Computed values

cubic V₃Ru in Pm3̄n by PET-OMAD-S (machine-learned potential) => bulk elastic modulus 224 GPa
orthorhombic Ti₅Pd in Cmmm by GGA-PBEsol => bulk elastic modulus 132 GPa
triclinic Rb₂InBiBrCl₅ in P1 by PET-MAD-S 1.6 (machine-learned potential) => bulk elastic modulus 14 GPa
orthorhombic Zn₄SSe₂Te in Pmm2 by Stillinger-Weber (force field) => bulk elastic modulus 83 GPa
MnRhCoSi in F-43m by GGA-PBEsol => bulk elastic modulus 237 GPa
cubic Co₂MnIn in Fm3̄m by GGA-PBEsol => bulk elastic modulus 181 GPa
WGeO4 in I41md by PET-OMAD-S (machine-learned potential) => bulk elastic modulus 135 GPa
cubic Ni₃PdSi₈ in Pm3̄m by HSE => bulk elastic modulus 150 GPa
cubic MgHf₃O₄ in Pm3̄m by GGA-PBEsol => bulk elastic modulus 189 GPa
cubic Ir₃In in Pm3̄m by optB86b-vdW => bulk elastic modulus 263 GPa
trigonal Ta₃Cu₂Al₃ in P3m1 by PET-OMat-S (machine-learned potential) => bulk elastic modulus 120 GPa
Sr2SbCl in R-3m by PET-OMat-S (machine-learned potential) => bulk elastic modulus 21 GPa
hexagonal SrPt₂Zn₃ in P6/mmm by GGA-PBEsol => bulk elastic modulus 108 GPa
tetragonal IrNiCuAl₃ in P4mm by HSE => bulk elastic modulus 176 GPa
rhombohedral Sc₄PdNi₂Cu in R3̄m by GGA-PBEsol => bulk elastic modulus 115 GPa
In2Ga2AlSb5 in Imm2 by PET-OMAD-S (machine-learned potential) => bulk elastic modulus 45 GPa